crystal; space group; system; functional; ⟨q_Bader⟩ over 2 O atoms at 1.2 Å from the defect centre [e]; ⟨q_Bader⟩ over 2 O atoms at 2.4 Å from the defect centre [e]; Si Bader charge (one atom, 2.7 Å from the defect center) [e]; Si Bader charge (one atom, 2.8 Å from the defect center) [e]; O Bader charge (one atom, 3.1 Å from the defect center) [e]; ⟨q_Bader⟩ over 2 O atoms at 3.3 Å from the defect centre [e]
quartz (SiO₂); P3₂21; C(Si)-Cuᵢ associate, q = +1; r2SCAN meta-GGA; -1.36; -1.41; 3.25; 3.26; -1.63; -1.61